First-principles data

With GGA-PBEsol, we obtain for a (10-10)-oriented In<sub>2</sub>PSb surface [#164] (6.9 Å film) a surface formation energy of 0.51 J/m^2.
Calculations on the (110) surface of Zr3Ti2Zn [P4/mmm] (6.4 Å film) with PET-MAD-S 1.6 (machine-learned potential) yield a surface formation energy of 1.81 J/m^2.
With HSE, we obtain for a (001)-oriented CaNi<sub>4</sub>Si<sub>6</sub> surface [#121] (4.2 Å film) (remark: doubtful: it includes the strain energy of another functional's geometry) a surface formation energy of 1.57 J/m^2.
Calculations on a (010)-oriented BaAg<sub>5</sub>Zn<sub>2</sub> surface [#71] (11.4 Å film) with GGA-PBEsol yield a surface formation energy of 0.87 J/m^2.
Calculations on a (110)-oriented MgInSnBi surface [#99] (9.7 Å film) with r²SCAN (remark: doubtful: the cells may differ in a second way, such as a distortion that only some of them made, so their differences needn't come from the stated change) yield a surface formation energy of 0.32 J/m^2.
With GGA-PBEsol, we obtain for a (100)-oriented B19 TiPd surface [#51] (6.8 Å film) a surface formation energy of 2.03 J/m^2.
With GGA-PBEsol, we obtain for the (110) surface of TiW2 [I4/mmm] (11.1 Å film) a surface formation energy of 2.89 J/m^2.
With GGA-PBEsol, we obtain for a (11-20)-oriented SnGe<sub>4</sub>SSe<sub>4</sub> surface [#160] (3.9 Å film) a surface formation energy of 0.25 J/m^2.
With r²SCAN+rVV10, we obtain for a (001)-oriented FrCdI<sub>3</sub> surface [#12] (12.2 Å film) a surface formation energy of 0.12 J/m^2.
With rev-vdW-DF2, we obtain for a (010)-oriented Ca<sub>2</sub>In surface [#62] (10.6 Å film) (remark: doubtful: it includes the strain energy of another functional's geometry) a surface formation energy of 0.76 J/m^2.
With r²SCAN+rVV10, we obtain for a (100)-oriented In<sub>2</sub>Ga<sub>3</sub>Sb<sub>5</sub> surface [#119] (4.4 Å film) (remark: doubtful: it includes the strain energy of another functional's geometry) a surface formation energy of 0.52 J/m^2.
With r²SCAN, we obtain for a (110)-oriented AgAl<sub>3</sub> surface [#129] (10.2 Å film) a surface formation energy of 1.05 J/m^2.
With MACE-MPA-0 (machine-learned potential), we obtain for a (10-10)-oriented LaCuIn surface [#189] (6.4 Å film) a surface formation energy of 0.90 J/m^2.
With GGA-PBEsol, we obtain for a (100)-oriented LaPd<sub>2</sub>Sb<sub>2</sub> surface [#129] (4.6 Å film) a surface formation energy of 0.80 J/m^2.
With GGA-PBEsol, we obtain for the (101) surface of Mn2FeAl3 [P4/mmm] (10.8 Å film) a surface formation energy of 2.42 J/m^2.
Calculations on a (101)-oriented Ti<sub>3</sub>Pd<sub>2</sub> surface [#123] (8.4 Å film) with PET-OMat-S (machine-learned potential) yield a surface formation energy of 1.84 J/m^2.
Calculations on a (110)-oriented CoPt<sub>4</sub> surface [#87] (12.9 Å film) with HSE (remark: doubtful: it includes the strain energy of another functional's geometry) yield a surface formation energy of 2.25 J/m^2.
Calculations on a (110)-oriented TiTa<sub>4</sub>W<sub>5</sub> surface [#123] (9.0 Å film) with PET-MAD-S 1.6 (machine-learned potential) yield a surface formation energy of 2.98 J/m^2.
Calculations on a (100)-oriented Ga<sub>2</sub>Al<sub>3</sub>Sb<sub>5</sub> surface [#119] (8.7 Å film) with HSE yield a surface formation energy of 0.59 J/m^2.
With vdW-DF-cx, we obtain for a (001)-oriented Ca<sub>3</sub>Mg<sub>4</sub> surface [#139] (14.7 Å film) (remark: doubtful: it includes the strain energy of another functional's geometry) a surface formation energy of 0.82 J/m^2.
With PET-OMat-S (machine-learned potential), we obtain for the (010) surface of Sc2MnRh3 [Cmmm] (13.1 Å film) a surface formation energy of 1.58 J/m^2.
With r²SCAN+rVV10, we obtain for the (110) surface of LiMgPtSb [F-43m] (4.6 Å film) (remark: doubtful: it includes the strain energy of another functional's geometry) a surface formation energy of 0.81 J/m^2.
Calculations on a (010)-oriented Ni<sub>2</sub>CuAl<sub>4</sub> surface [#38] (4.1 Å film) with r²SCAN+rVV10 (remark: doubtful: it includes the strain energy of another functional's geometry) yield a surface formation energy of 2.26 J/m^2.
With MACE-MPA-0+D3(BJ) (machine-learned potential), we obtain for a (001) slab of aluminum niobate (AlNbO<sub>4</sub>) [#13] (4.9 Å film) a surface formation energy of 1.30 J/m^2.
Calculations on the (110) surface of Fe3Al2B2 [Cmmm] (8.5 Å film) with optB88-vdW (remark: doubtful: it includes the strain energy of another functional's geometry) yield a surface formation energy of 2.95 J/m^2.
With HSE, we obtain for the (110) surface of YScAgCu [P4mm] (11.9 Å film) (remark: doubtful: it includes the strain energy of another functional's geometry) a surface formation energy of 1.14 J/m^2.
Calculations on a (11-20)-oriented InMnGaF<sub>6</sub> surface [#149] (8.1 Å film) with HISS (remark: doubtful: it includes the strain energy of another functional's geometry) yield a surface formation energy of 0.34 J/m^2.
With r²SCAN, we obtain for a (010)-oriented SnSi<sub>3</sub>C surface [#44] (3.8 Å film) a surface formation energy of 1.12 J/m^2.
With HSE, we obtain for a (100)-oriented In<sub>2</sub>GaAl<sub>2</sub>Sb<sub>5</sub> surface [#119] (4.5 Å film) a surface formation energy of 0.42 J/m^2.
With EAM (force field), we obtain for the (001) surface of Ta4Mo3 [C2/m] (14.1 Å film) a surface formation energy of 2.40 J/m^2.
With r²SCAN, we obtain for a (100)-oriented LaMnRuP<sub>2</sub> surface [#119] (6.0 Å film) (remark: doubtful: it includes the strain energy of another functional's geometry) a surface formation energy of 1.45 J/m^2.
Calculations on a (10-11)-oriented PtAg<sub>2</sub> surface [#164] (4.6 Å film) with DFT-LDA (remark: doubtful: it includes the strain energy of another functional's geometry) yield a surface formation energy of 1.96 J/m^2.